formula  symmetry  method  calculated energy band gap [eV]
Ti7NiSi8  Pm  BLYP  0.0